Computed values

| compound | space group | functional | remark | result |
|---|---|---|---|---|
| In4NP2As | No. 8 | GGA-PBEsol | without LO-TO splitting | top optical phonon 490 cm⁻¹ |
| Mg2AgAlTe4 | No. 121 | GGA-PBEsol | without LO-TO splitting | top optical phonon 304 cm⁻¹ |
| TaRhPtMn | No. 119 | MACE-MPA-0 (machine-learned potential) | - | energy of formation -0.53 eV per atom |
| HfZn2Ga | No. 22 | GGA-PBEsol | doubtful: the cell and its end members may not have kept one structure | energy of mixing from HfGa3 and HfZn3 in the I4/mmm structure 84.41 meV/atom |